DFT results

tetragonal TaTe4 (space group P4/mcc, tetragonal), (110) surface, 18.8-Å-thick slab; PET-MAD-S 1.6 (machine-learned potential); surface energy: 0.09 J/m2
orthorhombic In3AsSb2 (space group Imm2, orthorhombic), (100) surface, 4.6-Å-thick slab; PBEsol+D3 (remark: doubtful: it includes the strain energy of another functional's geometry); surface energy: 0.53 J/m2
monoclinic Sn2Cu2Ag (space group C2/m, monoclinic), (100) surface, 3.9-Å-thick slab; PBEsol; surface energy: 0.80 J/m2
cubic CoSbS (space group P2_13, cubic), (001) surface, 5.8-Å-thick slab; PBEsol; surface energy: 0.93 J/m2